Simulation summary

Ti3MoAl2 (space group P4/mmm)
functional: HISS
calculated energy gap: 0.00 eV

HfZr2O6 (space group P-31m)
functional: GGA-PBEsol
low-frequency dielectric constant: 36.6

BaCN2 (space group R-3m)
functional: r²SCAN
calculated energy gap: 3.21 eV

ordered Sc0.375In0.375Al0.125Ga0.125N (space group P2/m)
functional: GGA-PBEsol
B0: 203 GPa